- C5 Si2 Ti1 V2 in P3m1, biaxially strained by -0.5% in the (0001) plane: DFT-PBEsol strain energy per atom 0.738 meV/atom, mean in-plane normal stress in the tension-positive convention -2.034 GPa
- Au1 Cu1 Ga2 La1 in P4/nmm, biaxially strained by +1% in the (001) plane: DFT (r2SCAN) (remark: doubtful) strain energy per atom 1.760 meV/atom
- C6H11NO2 in P-1, +1.5% uniaxial strain along [010], other dimensions held: r²SCAN+D3(BJ)-ATM strain energy per atom 0.124 meV/atom
- Ta1 Ti1 in P4/nmm, biaxially strained by +3% in the (100) plane: SevenNet-l3i5 (machine-learned potential) strain energy per atom 6.735 meV/atom, mean in-plane normal stress in the tension-positive convention 1.995 GPa
- SrPdCu4 in P-6m2, +1.5% biaxial strain in the (0001) plane: PET-MAD-S 1.6 (machine-learned potential) strain energy per atom 2.774 meV/atom, mean in-plane normal stress in the tension-positive convention 1.766 GPa
- Ba2 O6 Sn1 Ti1 in Fm-3m, biaxially strained by -2.25% in the (001) plane: rigid-ion Morse (force field) strain energy per atom 11.09 meV/atom, mean in-plane normal stress in the tension-positive convention -6.146 GPa
- Al2 Co5 Ti3 in P4/mmm, biaxially strained by +1.2% in the (001) plane: DFT-PBEsol strain energy per atom 2.874 meV/atom, mean in-plane normal stress in the tension-positive convention 3.238 GPa
- Ba1 F6 Na1 V1 in P312, biaxially strained by +1% in the (0001) plane: SevenNet-l3i5 (machine-learned potential) strain energy per atom 0.590 meV/atom, mean in-plane normal stress in the tension-positive convention 0.553 GPa
- Bi2 Ga1 In1 in I-42d, biaxially strained by +1.2% in the (001) plane: PET-OMAD-S (machine-learned potential) strain energy per atom 1.286 meV/atom, mean in-plane normal stress in the tension-positive convention 0.502 GPa
- Al3 Co1 Ir1 Ni1 Zr3 in P-6, biaxially strained by +1.2% in the (0001) plane: DFT (r2SCAN) (remark: doubtful) strain energy per atom 2.532 meV/atom
- Fe1 Ir1 Ni1 V1 in Pmmm, biaxially strained by -1% in the (001) plane: MACE-MPA-0 (machine-learned potential) strain energy per atom 2.799 meV/atom, mean in-plane normal stress in the tension-positive convention -3.663 GPa
- Cd6 Mg1 S7 in R3m, biaxially strained by -0.75% in the (0001) plane: PET-OMat-S (machine-learned potential) strain energy per atom 0.771 meV/atom, mean in-plane normal stress in the tension-positive convention -0.667 GPa
- BaSrO2 in P-6m2, -2% uniaxial strain along [11-20]: rigid-ion Morse (force field) strain energy per atom 1.581 meV/atom, longitudinal stress in uniaxial tension (+) or compression (−) -1.348 GPa
- SnInBiTe4, sheet, +2% uniaxial strain along a shortest lattice vector: AM05 strain energy per atom 1.307 meV/atom, uniaxial stress as force per unit width (positive for tension) 0.962 N/m
- Al1 Ga1 In2 O6 in Cm, biaxially strained by +0.5% in the (010) plane: DFT (r2SCAN) strain energy per atom 0.376 meV/atom, mean in-plane normal stress in the tension-positive convention 1.452 GPa
- Cs2 F6 Na1 Zn1 in Fm-3m, biaxially strained by -1% in the (111) plane: r²SCAN+SOC strain energy per atom 0.830 meV/atom, mean in-plane normal stress in the tension-positive convention -0.867 GPa
- AgFe2SbTe4 in Aem2, +2.4% biaxial strain in the (001) plane, other dimensions held: SevenNet-0 (machine-learned potential) strain energy per atom 8.106 meV/atom, mean in-plane normal stress in the tension-positive convention 1.688 GPa
- F4 O2 Os1 in P6$_1$, biaxially strained by +0.5% in the (0001) plane: r²SCAN+D3(BJ) strain energy per atom 0.065 meV/atom, mean in-plane normal stress in the tension-positive convention 0.184 GPa
- Ge3Sn3Si2 in Cm, +1.5% biaxial strain in the (001) plane: MACE-MPA-0 (machine-learned potential) strain energy per atom 2.553 meV/atom, mean in-plane normal stress in the tension-positive convention 1.007 GPa
- β-cristobalite silica in I-42d, biaxially strained by -1.2% in the (100) plane: non-SCC DFTB (tight binding) strain energy per atom 1.476 meV/atom, mean in-plane normal stress in the tension-positive convention -1.407 GPa
- wurtzite aluminum nitride, +1.12% [11-20]/[1-100] shear strain: MEAM (force field) strain energy per atom 0.256 meV/atom, τ 0.702 GPa
- hexagonal Ti$_3$Sn, +2% (0001) biaxial strain, out-of-plane dimension fixed: PET-OMAD-S (machine-learned potential) strain energy per atom 11.51 meV/atom, mean in-plane normal stress in the tension-positive convention 5.101 GPa
- Ti3IrNi3Si5 in R3m, +2% biaxial strain in the (0001) plane, other dimensions held: PET-OMat-S (machine-learned potential) strain energy per atom 11.18 meV/atom, mean in-plane normal stress in the tension-positive convention 5.769 GPa
- As1 N5 Sc6 in P31m, biaxially strained by -0.5% in the (0001) plane: DFT-PBEsol strain energy per atom 0.239 meV/atom, mean in-plane normal stress in the tension-positive convention -0.493 GPa